Mg diffusion along the coincidence interface of Cu(111) with Ru(0001) (matched at 13:12 surface cells, rotated by 16.1°, Ru strained by -2.7% and -2.7%) was studied in r²SCAN (remark: this method missed its lab check; an idealized interface), where its migration energy of the Mg–vacancy pair on Cu sites along [1̄01] equals 0.81 eV and its migration energy of the Mg–vacancy pair on Cu sites along [12̄1] equals 0.81 eV.